DFT results

magnesium molybdate in No. 63 by r2SCAN meta-GGA -> highest phonon frequency ω_max 1010 cm^-1, zone-center wavenumber νLO of the highest longitudinal mode 1010 cm^-1, average phonon frequency ⟨ω⟩ 405 cm^-1, Debye temperature from the mean lattice vibrational frequency 777 K, widest gap in the phonon density of states 266 cm^-1, zero-point energy 75.3 meV atom⁻¹
Sc₂CaSe₄ in No. 10, at 600 kelvin by r²SCAN+rVV10 -> median group speed of heat-carrying modes in the direction of best heat conduction 1.8 km/s, median lifetime of heat-carrying phonons along the direction of highest thermal conductivity 4.7 ps
AlCuF₆ in No. 148 by HSE06 hybrid DFT -> high-frequency dielectric constant ε∞ 2.74, refractive index (RI) 1.66, refractive index anisotropy (Δn) 0.029, normal-incidence reflectance below the band gap 0.061, electronic part of the polarisability (αel) 7.45 Å³ per formula unit
In2GeS in I-42d by r²SCAN + SOC (remark: The undoped crystal's own electrons and holes change the coefficient by 10 μV/K or more up to 10¹⁹ per cm³ at 600 K and up to 10²⁰ at 900 K, and the second set's often at heavier doping and lower temperature too. Those values, of which some even have their sign reversed, hang on the gap, and on giving electrons and holes the same relaxation time. r2SCAN usually makes a gap too narrow. HSE06 gives these bands a gap of 0.70 eV) -> Seebeck coefficient at zero doping and T = 300 K -530 μV/K, Seebeck coefficient at zero doping and T = 600 K -232 μV/K, Seebeck coefficient at zero doping and T = 900 K -152 μV/K
cubic copper(I) nitride by r2SCAN meta-GGA -> Raman efficiency dS/dΩ of the most intense line 0 ×10⁻⁹ per cm per sr, spectrally integrated Raman efficiency (all bands) 0 ×10⁻⁹ per cm per sr, average electronic dielectric constant 12.54
gamma-AlLiSiO₄ by r2SCAN meta-GGA -> RMS atomic displacement (Si, a axis, 298 K) 0.071 Å, rms displacement u_rms of Si along [010] at T = 298 K 0.068 Å, rms thermal displacement of Si atoms parallel to c at 298 K 0.073 Å, RMS atomic displacement (O, a axis, 298 K) 0.090 Å, rms displacement u_rms of O along [010] at T = 298 K 0.088 Å, rms thermal displacement of O atoms parallel to c at 298 K 0.092 Å
Ga2Te5 in Cc by r²SCAN+rVV10 and r²SCAN -> second-order elastic constant C11 69.1 GPa, second-order elastic constant C12 16.1 GPa, second-order elastic constant C13 10.1 GPa, second-order elastic constant C22 32.4 GPa, second-order elastic constant C23 8.5 GPa, second-order elastic constant C33 28.3 GPa
Ca6Se5 in C2/m, at 600 K by r²SCAN+rVV10 -> third- to second-order force ratio F3/F2 in percent at classical thermal displacements 27, four-phonon percentage of the total scattering rate of heat-carrying phonons 13
3R-molybdenum sulfide selenide, at 600 kelvin by r²SCAN+rVV10 -> median MFP of heat-carrying phonons 65 nm, median group speed of heat-conducting phonon modes 3.2 km/s, median relaxation time of heat-carrying phonons 14 ps
Mn₂CoO₆ in No. 12, at 300 kelvin by r²SCAN+U+rVV10 -> phonon frequency at 50% of cumulative κ_lat (grain size 100 nm) 180 cm^-1, phonon frequency at 90% of cumulative κ_lat (grain size 100 nm) 330 cm^-1
Sn3TeSe8 in R-3m, at 300 K by r²SCAN+rVV10 -> median MFP of heat-carrying phonons 47 nm, median group speed of heat-conducting phonon modes 2.0 km/s, median relaxation time of heat-carrying phonons 20 ps
RuIrF6 in P312 by r2SCAN meta-GGA -> mean phonon frequency ⟨ω⟩ for Ru atoms 247 cm^-1, mean phonon frequency ⟨ω⟩ for Ir atoms 182 cm^-1, mean phonon frequency ⟨ω⟩ for F atoms 353 cm^-1
InCo₂Nb₂Sb in No. 122, n-type conduction by r²SCAN + SOC (remark: The undoped crystal's own electrons and holes change the coefficient by 10 μV/K or more up to 10¹⁸ per cm³ at 600 K and up to 10¹⁹ at 900 K, and the second set's often at heavier doping and lower temperature too. Those values hang on the gap, and on giving electrons and holes the same relaxation time. HSE06 gives these bands a gap of 0.89 eV) -> (PF/τ)_max (300 K) 15 ×10¹⁰ W/(m K² s), (PF/τ)_max (600 K) 44 ×10¹⁰ W/(m K² s), (PF/τ)_max (900 K) 66 ×10¹⁰ W/(m K² s)
Ba2ScAlS5 in Cmc21 by r²SCAN+rVV10 -> highest phonon frequency ω_max 509 cm^-1, zone-center wavenumber νLO of the highest longitudinal mode 509 cm^-1, average phonon frequency ⟨ω⟩ 205 cm^-1, Debye temperature from the mean lattice vibrational frequency 393 K, widest gap in the phonon density of states 33 cm^-1, zero-point energy 38.1 meV atom⁻¹
ZnErCsTe₃ in No. 63 by r²SCAN+rVV10 -> RMS atomic displacement (Cs, a axis, 298 K) 0.144 Å, rms displacement u_rms of Cs along [010] at T = 298 K 0.141 Å, rms thermal displacement of Cs atoms parallel to c at 298 K 0.181 Å, RMS atomic displacement (Er, a axis, 298 K) 0.101 Å, rms displacement u_rms of Er along [010] at T = 298 K 0.131 Å, rms thermal displacement of Er atoms parallel to c at 298 K 0.104 Å
Ca2Ta2O7 in Cmc21 by r2SCAN meta-GGA (remark: signs depend on the cell's orientation) -> second-harmonic generation coefficient d33 1.56 pm/V, second-harmonic generation coefficient d32 1.08 pm/V, second-harmonic generation coefficient d31 0.34 pm/V
perovskite praseodymium chromite, at 300 kelvin by r²SCAN+U -> phonon frequency at 50% of cumulative κ_lat (grain size 100 nm) 74 cm^-1, phonon frequency at 90% of cumulative κ_lat (grain size 100 nm) 305 cm^-1
FeLa₂LiO₆ in No. 148, at 300 kelvin by r²SCAN+U -> phonon frequency at 50% of cumulative κ_lat (grain size 100 nm) 89 cm^-1, phonon frequency at 90% of cumulative κ_lat (grain size 100 nm) 543 cm^-1
alpha-Hf2O(PO4)2 in C2/m by r2SCAN meta-GGA -> vibrational Helmholtz energy A_vib at 50 K 90 meV atom⁻¹, vibrational Helmholtz energy A_vib at 100 K 88 meV atom⁻¹, vibrational Helmholtz energy A_vib at 200 K 80 meV atom⁻¹, vibrational Helmholtz energy A_vib at 298 K 66 meV atom⁻¹, vibrational Helmholtz energy A_vib at 600 K -10 meV atom⁻¹, vibrational Helmholtz energy A_vib at 1000 K -161 meV atom⁻¹
silver metaborate in No. 9 by r2SCAN meta-GGA -> average volume per atom 14.3 A^3/atom
TaCuRb₂Se₄ in No. 70 by r²SCAN+rVV10 -> specific heat capacity at constant volume cV (T = 298 K) 0.262 J/g·K
Ga2Al2As2O9 in Pbam, at 600 K by r2SCAN meta-GGA -> phonon frequency at 50% of cumulative κ_lat (grain size 100 nm) 73 cm^-1, phonon frequency at 90% of cumulative κ_lat (grain size 100 nm) 500 cm^-1
La3CuSnS7 in P63 by HSE06 hybrid DFT -> high-frequency dielectric constant ε∞ 6.36, refractive index (RI) 2.52, refractive index anisotropy (Δn) 0.043, normal-incidence reflectance below the band gap 0.187, electronic part of the polarisability (αel) 43.4 Å³ per formula unit
AgSO3 in P21/c by r2SCAN meta-GGA (remark: without LO-TO splitting) -> ω_max(Γ) 1256 cm^-1